First-principles data

We ran PET-OMat-S (machine-learned potential) on 4H-ZnS in P63mc and found that its E − E(R3m, form 1) is -0.20 meV/atom.